First-principles data

crystal, symmetry, functional, stiffness matrix element C44 [GPa]
Sr2PbTiO6, P4/mmm, SevenNet-l3i5 (machine-learned potential), 63.00